DFT results

With r²SCAN+rVV10, we obtain for a 4-atom Zn cluster supported on H-covered Ru(0001) (one full layer of H, all in fcc hollows) (before reaction with the surface) (remark: this method missed its lab check; a larger cell may hold a lower, longer shape) an energy of the heaped or upright form less the flat-lying form of 0.38 eV.
With RPBE, we obtain for a 4-atom Sn cluster on Ir(111) (unreacted with the surface) (remark: the same calculation in r2SCAN+rVV10 missed its lab check) an energy of the heaped or upright form less the flat-lying form of 1.74 eV.